First-principles data

1. LaBiIn2O6 (Pmn2_1), (010) in-plane biaxial strain of +1%, no out-of-plane cell relaxation: r²SCAN onset of the high-absorption region (α ≥ 10/μm) 3.758 eV, optical reflectance for 589 nm light 16.45 %, index of refraction n for 589 nm light 2.364, 589 nm extinction coefficient 0.000, index of refraction n for 193 nm light 2.159, 193 nm extinction coefficient 1.365
2. AgCuAl2S4 (I-42m): WC CBM effective mass 0.21 mₑ
3. C18H4Cl4Sb4S4 (P-1): rVV10 (remark: doubtful: the cells may differ in a second way, such as a distortion that only some of them made, so their differences needn't come from the stated change) calculated band gap 0.71 eV
4. ZrMn6AlIn3Sn2 (P-6m2), without spin polarization: MS-PBEl DOS within ~0.4 eV of EF 1.159 states/eV per atom
5. double perovskite Ca2CoTeO6, magnetic ordering: ferromagnetic: B3LYP calculated band gap 3.75 eV
6. Zr4P (Pm-3m): OFR2 DOS within ~0.2 eV of EF 1.115 states/eV per atom
7. HfN (P63/mmc), -2.25% uniaxial strain along [0001]: r²SCAN avg. transverse strain εT 0.388 %
8. PbSrPBr (R3m): PBEsol calculated band gap 1.36 eV